Calculations on the lithium beryllium silicide Li2Be3Si (P-3, No. 147) with r2SCAN yield a density of 1.53 g/cm^3, a decomposition energy (negative if stable) of 63 meV per atom, a cohesive energy Ec of 3.29 eV atom⁻¹ and an electronic DOS g(EF) of 0.15 per eV per atom.